Simulation summary

Ti2C, (100) film, about 10 Å thick, with Ta for the outermost Ti / hybrid DFT (HSE06) / E_vac − E_F: 3.48 eV
(1 1 0)-oriented MgLaZnIn surface in F-43m, no. 216, film 5.1 angstroms in thickness / r²SCAN+SOC / E_vac − E_F: 3.30 eV
Co3Al in P-6m2, (11-20) surface, 5.1 Å film / DFT (r2SCAN) / E_vac − E_F: 4.27 eV
(1 0 0)-oriented Y2Co2Ga surface in Cmmm, no. 65, film 5.6 angstroms in thickness / hybrid DFT (HSE06) (remark: doubtful) / E_vac − E_F: 3.38 eV
Ta4Nb in I4/m, (001) surface, 6.6 Å film / HISS / E_vac − E_F: 3.84 eV
Ta3W2Ru in P4/mmm, (101) surface, 12.1 Å film / r²SCAN+SOC / E_vac − E_F: 3.84 eV
Mg4ZnGa, (110) film, ~12 Å thick, outermost Ga replaced by Al / hybrid DFT (HSE06) / E_vac − E_F: 3.87 eV
(1 0 0)-oriented SrCo2PAs surface in I4mm, no. 107, film 5.7 angstroms in thickness / hybrid DFT (HSE06) (remark: doubtful) / E_vac − E_F: 3.59 eV
(10-10)-oriented YScIr surface in P-62m, no. 189, film 18.3 angstroms in thickness / hybrid DFT (HSE06) / E_vac − E_F: 2.90 eV
BaMgCu2 in R-3m, (11-20) surface, 4.5 Å film / hybrid DFT (HSE06) / E_vac − E_F: 2.94 eV
(0 0 1)-oriented HfIn2 surface in I4_1/amd, no. 141, film 13.4 angstroms in thickness / DFT (r2SCAN) / E_vac − E_F: 3.90 eV
(10-10)-oriented MgHfSn2 surface in R-3m, no. 166, film 8.6 angstroms in thickness / HSE12 / E_vac − E_F: 3.79 eV
(1 0 0)-oriented MoCoNi2 surface in I4/mmm, no. 139, film 8.7 angstroms in thickness / DFT-PBEsol / E_vac − E_F: 4.81 eV
(1 0 0)-oriented Mg2LaZn4 surface in I4/mmm, no. 139, film 3.5 angstroms in thickness / r²SCAN+SOC / E_vac − E_F: 3.92 eV
MgPtIn, (110) film, ~11 Å thick, outermost In replaced by Pb / WC / E_vac − E_F: 4.09 eV
(1 1 0)-oriented VRh8 surface in I4/mmm, no. 139, film 11.3 angstroms in thickness / HSEsol / E_vac − E_F: 4.92 eV
(10-10)-oriented Y2IrGa3 surface in P6_3/mmc, no. 194, film 4.7 angstroms in thickness / DFT-PBEsol / E_vac − E_F: 3.03 eV
(0 1 0)-oriented TaIr5 surface in Cmmm, no. 65, film 5.8 angstroms in thickness / hybrid DFT (HSE06) / E_vac − E_F: 4.97 eV
(1 0 0)-oriented Ag7Cu2 surface in C2/m, no. 12, film 17.3 angstroms in thickness / HSE12s / E_vac − E_F: 4.02 eV
Ta4Rh, (110) film, about 10 Å thick ({310} on the underlying cubic axes), with Nb for the outermost Ta / DFT-PBEsol / E_vac − E_F: 3.87 eV
Pt6Ni2Al, (001) film, about 8 Å thick (on the ordered crystal's own axes), with Pd for the outermost Pt / DFT-PBEsol / E_vac − E_F: 4.83 eV
(10-10)-oriented IrRh2Pt surface in R-3m, no. 166, film 7.8 angstroms in thickness / hybrid DFT (HSE06) / E_vac − E_F: 5.20 eV
(1 1 0)-oriented In2Ge surface in Fm-3m, no. 225, film 11.9 angstroms in thickness / DFT-PBEsol / E_vac − E_F: 4.15 eV
Zr2TaS6, sheet / hybrid DFT (HSE06) / E_vac − E_F: 5.22 eV